Computed values

PET-OMAD-S (machine-learned potential) run on θ-Al₂O₃ in C2/m, #12, Ga_{Al} (6-fold site), 1 in every 12 substituted finished: substitution energy = 3.0 eV
PET-OMat-S (machine-learned potential) run on Si₂CGe in R3m, #160, B_{Si} (3-fold site), 1 in every 14 substituted finished: substitution energy = 1.2 eV
rev-vdW-DF2 run on Ge₂SbGaTe₅ in P3m1, #156, Hg_{Sb}, 1 in every 4 substituted finished: substitution energy = 0.4 eV
MACE-MPA-0 (machine-learned potential) run on ordered CdCl₁.₅Br₀.₅ in P3m1, #156, S_{Br}, 1 in every 4 substituted (remark: doubtful: it includes the strain energy of another functional's geometry) finished: substitution energy = 1.9 eV
GGA-PBEsol run on fluorite-type LuH₂ in Fm3̄m, #225, Y_{Lu}, 1 in every 8 substituted finished: substitution energy = -0.1 eV
PBEsol+D3 run on ordered Ga₀.₅Al₀.₅P in R3m, #160, Ge_{Al}, 1 in every 7 substituted (remark: doubtful: it includes the strain energy of another functional's geometry) finished: substitution energy = 1.0 eV
PET-MAD-S 1.6 (machine-learned potential) run on MgCdZn₄O₆ in P3m1, #156, In_{Zn} (site 4 of 4), 1 in every 12 substituted finished: substitution energy = 0.4 eV
r²SCAN run on ScBiSb2Se6, Cd substituting for Sc in a sheet, 1 in 4 finished: substitution energy = 3.9 eV
SevenNet-0 (machine-learned potential) run on Ge2Sn3 in C2/m, Bi substituting for Ge (site 1 of 2), 1 in 12 finished: substitution energy = 0.0 eV
DFT-LDA run on ordered Si₀.₅Ge₀.₅ in Cm, #8, Bi_{Ge} (site 3 of 6), 1 in every 18 substituted (remark: doubtful: it includes the strain energy of another functional's geometry) finished: substitution energy = 1.2 eV
optB88-vdW run on Ge7Si3 in Cm, B substituting for Si (site 3 of 3), 1 in 9 (remark: doubtful: it includes the strain energy of another functional's geometry) finished: substitution energy = 0.8 eV
GGA-PBE run on ordered Ge₀.₂₅Si₀.₇₅ in P3m1, #156, Al_{Ge}, -1.5% biaxial strain in the (0001) plane, 1/9 doping finished: substitution energy = 0.6 eV
PET-OMAD-S (machine-learned potential) run on WCrAl10 in P312, Ge substituting for Al (site 2 of 5), 1 in 30 finished: substitution energy = 0.7 eV
GGA-PBEsol run on Ti₃Nb₂N₅ in C2/m, #12, S_{N} (site 3 of 3), 1 in every 15 substituted finished: substitution energy = 2.5 eV
r²SCAN run on Sc₅GaN₆ in C2/m, #12, Cd_{Sc} (site 1 of 3), 1 in every 10 substituted (remark: doubtful: it includes the strain energy of another functional's geometry) finished: substitution energy = 6.7 eV
GGA-PBEsol run on bct In, Mg_{In}, 1 in every 27 substituted finished: substitution energy = -0.2 eV